Computed values

At the r²SCAN level, Ag5Zn in No. 8 shows a number of 4d electrons per silver atom in filled states of 9.9, a barycentre of the filled part of the Ag 4d band referenced to the Fermi energy of -4.89 eV, a number of 3d electrons per zinc atom in filled states of 10 and a barycentre of the filled part of the Zn 3d band referenced to the Fermi energy of -7.67 eV.
According to r2SCAN+U, Ba3NiIr2O9 in P63/mmc has a number of 5p electrons per barium atom in filled states of 5.9, a barycentre of the filled part of the Ba 5p band referenced to the Fermi energy of -11.85 eV, a number of 3d electrons per nickel atom in filled states of 8.1, a barycentre of the filled part of the Ni 3d band referenced to the Fermi energy of -4.09 eV, a number of 5d electrons per iridium atom in filled states of 6.4 and a barycentre of the filled part of the Ir 5d band referenced to the Fermi energy of -4.64 eV.